Computed values

Formula & Space group & Functional & Result \\
\hline
CmVO4 & I4_1/amd & r²SCAN shifted to the HSE06 gap & refractive index at long wavelengths 2.07; electronic permittivity 4.30; refractive index at 589 nm 2.13; birefringence at long wavelengths 0.141; birefringence at 589 nm 0.151; Abbe number 28 \\
iridium & R-3m & DFT-r2SCAN & absorption of a small sphere in water (400 to 700 nm) 6.2 μm²/μm³; absorption of a small sphere in water (700 to 1350 nm) 2.3 μm²/μm³ \\
rubidium lithium zirconium sulfide Rb2Li2ZrS4 & C2/m & r²SCAN with spin–orbit coupling & valence spin splitting 0.00 meV; valence spin splitting coefficient α 0.00 eV Å; conduction spin splitting 0.00 meV; conduction spin splitting coefficient α 0.00 eV Å \\
manganese vanadium oxide MnV4O12 & P1 & r²SCAN+U shifted to the HSE06 gap & refractive index at 589 nm (at 40° from b) 2.55; refractive index at 589 nm (at 53° from c) 2.73; refractive index at 589 nm (at 33° from a) 2.83 \\